First-principles data

LDA gives CsRbW4S12 in #216 (remark: doubtful: it includes the strain energy of another functional's geometry) a formation energy per atom of -0.5 eV/atom.
PBEsol gives InCu3O2 in #166 ((0001) plane strained biaxially by +2.4%) a lattice constant a of 5.872 angstrom, a c lattice constant of 9.429 angstrom, a crystallographic density Dx of 5.971 g/cm³, a nearest-neighbor distance averaged over all atoms of 1.933 angstrom, a minimum first-shell distance around In of 2.460 angstrom and a distance from indium to the furthest atom in its first coordination sphere of 2.460 angstrom.